Calculated properties

formula  symmetry  case  method  result
AgAl4Co2  R-3m, no. 166  -  r2SCAN meta-GGA  N(E) within ~0.4 eV of E_F 0.453 states/eV per atom; spin polarisation of the electronic states near the Fermi level -32.20 %; largest local magnetic moment (spin contribution) 1.044 μ_B
I2PdSe6  P-1, no. 2  isolated sheet, 2-layer-thick film  DFT-LDA  theoretical E_g 0.88 eV